Calculated properties

| Compound | Space group | Theory | ΔE_f [eV atom⁻¹] |
|---|---|---|---|
| CaVO3 | P-1 | r²SCAN+U | -2.94 |